Computed values

| Compound | Space group | Case | Theory | Remark | Result | measured |
|---|---|---|---|---|---|---|
| Ge₅Si₇ | P3m1 | neutral Si monovacancy (site 6 of 7), 36-atom supercell | PBEsol | - | average nearest-neighbor outward relaxation at the defect site -0.554 angstrom; greatest distance moved by any host atom 2.117 angstrom | - |
| ordered Hf₀.₅Zr₀.₅O₂(110) surface | I4₁/a | 5.4 Å thick film | HSE03 | - | valence band maximum below the vacuum level 6.01 eV | - |
| TaWMo | I4mm | neutral W monovacancy, relative to the pure elements, supercell of 27 atoms | r²SCAN | - | formation energy E_f 4.14 eV | - |
| ZnTe(110) surface | - | 6.6 Å thick film | bond-order (force field) | - | surface energy σ 0.74 J/m² | surface energy 0.56 J/m² ((110) face, fracture energy, fracture experiments) |
| SbPbAsO6 | P312 | (11-20) surface, 5.2 Å film | PBEsol | doubtful: it includes the strain energy of another functional's geometry | surface energy σ 0.70 J/m² | - |
| BiSbTe3 | C2/m | - | PBE+D3 | - | volume 34.2 Å³/atom | - |
| ordered Ge₀.₂₅Si₀.₇₅(112̄0) surface | R3m | 7.8-Å-thick slab passivated with hydrogen | PBEsol | - | valence band maximum below the vacuum level 4.63 eV | - |
| MgZn₃Si₄O₁₂ | C2 | - | HSE06@PBE | - | theoretical band gap E_g 5.78 eV | - |
| IrPtSi₂(010) surface | P2₁/m | 7.1 Å thick film | PBEsol | - | density of electronic states g(E) within roughly 0.2 eV on either side of the Fermi level 0.443 states/eV per atom | - |
| Co₂NiSi₆(101̄0) surface | P3̄m1 | 9.8 Å thick film | PBEsol | - | average nearest-neighbor distance 2.271 angstrom; geometric slab thickness excluding atomic radii 8.624 angstrom; shortest nearest-neighbor distance 2.242 angstrom | - |
| ZnSnO₃ | C2/m | N atom occupying an O lattice site (next to 2 Sn and 1 Zn), N doping level: 8.33% | PBEsol+D3(BJ) | - | total spin magnetic moment of the cell 1 μ_B; largest single-site spin moment (m_max) 0.286 μ_B | - |
| Bi₂Se₃ | C2/m | - | vdW-DF-C09 | - | theoretical band gap E_g 0.19 eV | Bi2Se3 (phase not stated): band gap 0.3 eV (direct) |
| Ta3S2 | Aem2 | Ti substituting for Ta (site 4 of 4), 1 in 24 | PET-OMAD-S+D3(BJ) (machine-learned potential) | - | substitution energy -0.46 eV | - |
| ordered Ge₀.₂₅Si₀.₇₅C | P3m1 | - | SevenNet-0 (machine-learned potential) | - | volume 11.2 Å³/atom | - |
| BiSbSeTe₂ | R3m | 2D sheet, 1 ML | optB88-vdW | - | valence band maximum below the vacuum level 5.45 eV | - |
| MoN(101̄0) surface | P6₃/mmc | 7.4 Å thick film | r2SCAN+D3(BJ)-ATM | - | density of electronic states g(E) within roughly 0.2 eV on either side of the Fermi level 0.571 states/eV per atom | - |
| SrCuSb | P6₃/mmc | neutral Cu antisite on the Sb site, 24-atom supercell | r²SCAN | doubtful | density of electronic states g(E) within roughly 0.4 eV on either side of the Fermi level 0.201 states/eV per atom | - |
| TaSi₄C₅ | P3m1 | neutral Si antisite on the Ta site, relative to the pure elements, supercell of 40 atoms | PBE | doubtful: it includes the strain energy of another functional's geometry | formation energy E_f -0.53 eV | - |
| rutile ZnF2 | P42/mnm | (110) surface, 13.3 Å film | WC | - | theoretical band gap E_g 3.41 eV | bulk ZnF2 (P42/mnm): band gap 7.0 eV |
| KHS(110) surface | P2₁/m | 9.5 Å thick film | HSE06 | - | theoretical band gap E_g 4.24 eV | - |
| LaPt₂Si₂ | P4/nmm | - | PET-OMat-S (machine-learned potential) | - | formation energy per atom -1.12 eV/atom | - |
| Ge2N2O | Cmc21 | (010) surface, 11.7 Å film | HSE06 | - | theoretical lowest direct band-gap energy E_dir 3.043 eV | - |
| Pb6S5Se | C2/m | - | PET-OMat-S (machine-learned potential) | - | formation energy per atom -0.55 eV/atom | - |
| S | Pm-3m | (11-20) surface, 5.3 Å film | PBEsol | doubtful | density of electronic states g(E) within roughly 0.2 eV on either side of the Fermi level 0.401 states/eV per atom | - |